Calculated properties

[rev-vdW-DF2] NbO2(OCN) (No. 8): density = 2.99 g/cm^3, energy relative to the most stable decomposition products = 208 meV atom⁻¹
[r2SCAN] Ba-Pd-Al compound BaPdAl2 (No. 63): density = 5.01 g/cm^3, energy relative to the most stable decomposition products = -23 meV atom⁻¹, cohesive energy (E_coh) = 3.97 eV/atom, N(EF) = 0.50 per eV per atom